compound & case & functional & Wiberg bond order of the W–O bond to the ligand & Wiberg bond index for W–O(oxido) \\
\hline
[WO$_{3}$(H$_{3}$SiO$_{4}$)]− in water & tetrahedral, singlet, ligand bound by 1 O, protonated at O ×3; ligand, in any protonation state: silicate & ωB97M-V/SMD//B3LYP-D4 with no outer waters & 0.73 & 1.48 \\